Computed values

DFT-LDA gives Ga1 S3 Sc1 [P3m1, trigonal] (remark: doubtful: it includes the strain energy of another functional's geometry) an E$_{f}$ of -1.40 eV/atom. DFT-LDA predicts that $\mathrm{V_{I}}^{×}$ in a sheet of C1 I1 Y1 (24-atom host supercell, chemical potentials taken from the elemental phases) has an energy of formation of 3.30 eV. DFT-LDA predicts that a neutral S interstitial in ZrTiS4 [P21/m] (24-atom cell, from the pure elements) (remark: doubtful: it includes the strain energy of another functional's geometry) has an energy of formation of 1.07 eV. DFT (r2SCAN) predicts that the (100) surface of Co2NiSi6 [I4/mmm] (7.5 Å film) has a N(E) within ~0.2 eV of E$_{F}$ of 0.527 states/eV per atom. PBE+D3 gives Ba1 N8 Si6 [Imm2, orthorhombic] a theoretical width of the largest electronic gap close to E$_{F}$ of 3.252 eV and a theoretical energy gap between occupied and unoccupied states of 3.252 eV. MACE-MPA-0 (machine-learned potential) predicts that $\mathrm{O_{i}}^{×}$ in Ba2 Ir1 O4 [I4/mmm, tetragonal] (35-atom host supercell, chemical potentials taken from the elemental phases) has an energy of formation of 0.38 eV. DFT (PBEsol) gives Al6 Ga1 In1 [Immm, orthorhombic] an E$_{f}$ of 0.08 eV/atom. DFT (PBEsol) gives β-LiPb(110) (9.9 Å slab) a N(E) within ~0.2 eV of E$_{F}$ of 0.495 states/eV per atom. optB86b-vdW gives $\mathrm{Cu_{Ni}}$ in lutetium nickel borocarbide [I4/mmm, tetragonal] (doped with 25% copper) (remark: doubtful: the average over energy may be far from the value at the Fermi level itself, and can even change the other way) a N(E) within ~0.4 eV of E$_{F}$ of 0.452 states/eV per atom. DFT (PBEsol) predicts that thortveitite-type scandium pyrosilicate(110) (10.1 Å slab) has an average distance from each atom to its closest neighbor of 1.712 Å, an extent of the slab's atomic coordinates along the surface normal of 9.259 Å and a shortest interatomic distance of 1.618 Å. WC predicts that rocksalt titanium mononitride [Fm$\bar{3}$m, cubic] has a N(E) within ~0.2 eV of E$_{F}$ of 0.404 states/eV per atom and an avg. Fermi velocity v$_{F}$ of 7.309 10⁵ m/s. DFT (PBEsol) predicts that Br2 Cu1 H4 O4 Pb2 [P4mm, tetragonal] has a mean atomic volume of 15.3 A^3/atom. DFT (r2SCAN) gives Ni3 Pt1(100) [C2/m, monoclinic] (8.5 Å slab) (remark: doubtful: it includes the strain energy of another functional's geometry) a surface energy of 1.89 J/m². AM05 gives B2 Fe1 Ti1(100) [Pmn2$_{1}$, orthorhombic] (9.1 Å slab) (remark: not the ground state) a vacuum work function of 3.97 eV. HSE06@PBE predicts that Al1 As2 Ga2 P1(010) [Imm2, orthorhombic] (18.0 Å slab) has a theoretical band-gap energy of 1.57 eV. DFT (PBEsol) predicts that As2 Ga1 In2 Sb1(11$\bar{2}$0) [P3m1, trigonal] (8.6 Å slab) has an E$_{vac}$ − E$_{VBM}$ of 4.78 eV. SCAN predicts that $\mathrm{Hg_{In}}$ in ZB indium(III) phosphide (1-in-16 replacement) (remark: doubtful: it includes the strain energy of another functional's geometry) has an energy of substitution of 1.66 eV. DFT (r2SCAN) gives $\mathrm{Lu_{Hf}}$ (6-fold site) in Hf2 S2 Se1 Te1 [P3m1, trigonal] (1-in-8 replacement) (remark: doubtful: it includes the strain energy of another functional's geometry) an energy of substitution of -0.23 eV. DFT (r2SCAN) predicts that Ag1 Cl6 Li1 Tc1 [R3, rhombohedral] (remark: doubtful) has a N(E) within ~0.4 eV of E$_{F}$ of 0.811 states/eV per atom. PET-OMat-S (machine-learned potential) predicts that NbTi [Cmmm] has a mean atomic volume of 17.7 A^3/atom. HSE06@PBE predicts that $\mathrm{Mg_{Ca}}$ in C1 Ca2 O6 Si1 [R32, rhombohedral] (1-in-8 replacement) has a theoretical width of the largest electronic gap close to E$_{F}$ of 5.755 eV and a theoretical energy gap between occupied and unoccupied states of 5.755 eV. PET-OMat-S (machine-learned potential) predicts that the (0001) surface of VAlO3 [R-3] (18.2 Å film) has a surface energy of 1.36 J/m². DFT (PBE) predicts that Ge5Si [Cm] has a unit-cell parameter a of 6.993 Å, a cell parameter along the b axis of 12.12 Å and a lattice parameter c of 4.042 Å. DFT (PBEsol) predicts that the (11-20) surface of InAlAsSb [P3m1] (13.0 Å film) has an E$_{vac}$ − E$_{VBM}$ of 4.92 eV.